crystal & space group & case & functional & energy in PBEsol above the mixture of its competing phases [meV per atom] \\
\hline
Hf$_4$TlGaPbN$_2$ & No. 31 & compare: mixture & PBEsol against the same mixture relaxed again & 87 \\